{"formula": "amorphous In-Ga oxide (In:Ga = 2:1)", "case": "108 O atoms, defect-free, quenched sample 7", "xc": "r2SCAN with semicore states", "remark": "such values missed their lab check; a learned potential made the glass", "mean abs(C_Q) of O-17 over all sites [MHz]": 3.63, "mean absolute value of C_Q (e²qQ/h) for ¹⁷O at the 55 sites bound to 3 metal centres [MHz]": 4.65, "mean absolute value of C_Q (e²qQ/h) for ¹⁷O at the 52 sites bound to 4 metal centres [MHz]": 2.59}